Simulation summary

| formula | space group | theory | σ_abs/V for a small spherical nanoparticle in water at λ = 400–700 nm [μm²/μm³] | σ_abs/V for a small spherical nanoparticle in water at λ = 700–1350 nm [μm²/μm³] |
|---|---|---|---|---|
| La6SbAs2S3 | C2/m | r2SCAN+rVV10 | 11 | 20 |
| cubic Zn₈As₅P | F4̄3m, no. 216 | r²SCAN | 9.2 | 8.7 |
| hexagonal Bi₂Zr₆Sb | P6̄2m, no. 189 | r²SCAN | 17 | 3.9 |
| TiPtAl | P-62c | r²SCAN | 14 | 3.2 |
| monoclinic GaPt₈Pd₂ | C2/m, no. 12 | r²SCAN | 13 | 2.5 |
| orthorhombic U₂MnN₃ | Immm, no. 71 | r²SCAN | 15 | 7.9 |
| In3Ga2Sn3 | Immm | r²SCAN | 3.6 | 1.1 |
| orthorhombic La₂Ge₃Si | Fmmm, no. 69 | r²SCAN | 16 | 5.6 |
| La2NiPdC | P4/mmm | r²SCAN | 19 | 6.5 |
| rhombohedral Bi₄SeS₂ | R3̄m, no. 166 | r2SCAN+rVV10 | 7.5 | 4.5 |
| monoclinic ZrSiSb₂ | Pm, no. 6 | r²SCAN | 8.5 | 2.3 |
| CaMn6P4 | P-6m2 | r²SCAN | 15 | 5.6 |
| La2AgGa7 | P4mm | r²SCAN | 12 | 3.9 |
| tetragonal Ni₂Nb₃ | I4/mmm, no. 139 | r²SCAN | 9.7 | 4.2 |
| orthorhombic Al₃Fe | Cmcm, no. 63 | r²SCAN | 8.6 | 5.6 |
| hexagonal Zn₂Ca | P6₃/mmc, no. 194 | r²SCAN | 19 | 3.9 |
| orthorhombic GaPt₆Pd₅ | Immm, no. 71 | r²SCAN | 14 | 2.6 |
| tetragonal CdCu₂Nd₂ | P4/mbm, no. 127 | r²SCAN | 22 | 5.7 |
| monoclinic Sn₂CuCa₂ | C2/m, no. 12 | r²SCAN | 15 | 5.8 |
| trigonal Ni₂YBaP₂ | P3̄m1, no. 164 | r²SCAN | 26 | 7.5 |
| orthorhombic Zn₄Ba₃Si₄ | Immm, no. 71 | r²SCAN | 13 | 5.5 |
| YPd2Ga2 | I4/mmm | r²SCAN | 29 | 3.4 |
| HfPd7 | I4/mmm | r²SCAN | 14 | 4.0 |
| rhombohedral Sc₈GeTe₄Se₃ | R3̄m, no. 166 | r²SCAN | 18 | 13 |